| Crystal | Case | Functional | Hirshfeld charge on the W atom [e] | Least positive Hirshfeld charge on one Cl atom [e] | Most positive Hirshfeld charge on one Cl atom [e] | Hirshfeld charge on the tetrahydrofuran ligand [e] | Hirshfeld spin population on the W atom | Lowest Hirshfeld spin population on one Cl atom |
|---|---|---|---|---|---|---|---|---|
| gaseous WCl5(thf) | name: pentachloro(tetrahydrofuran)tungsten | ωB97X-D3(BJ) | 0.49 | -0.18 | -0.12 | 0.28 | 0.74 | 0.01 |